DFT results

Task: estimate the PBEsol ΔSCF on r2SCAN+rVV10 geometries result for a surface Ta atom (bonded to 5 N, and to C of the adsorbate; 0.5 Å below the adsorbate-free surface's top heavy atom; one of 4 alike) beside intact adsorbed MgCp2 on clean c-TaN(100) with a distorted structure (coverage 0.65 × 10¹⁴ cm⁻²) (remark: its lab check passed, but had no case like this; the thin slab distorts; the surface is metastable, as it has a lower form; partly dissociated, with a bond stretched by over 18%; the slab is probably too thin, so it may be 0.4 eV off).
Answer: ΔBE(Ta 4f7/2) vs. the substrate peak -0.36 eV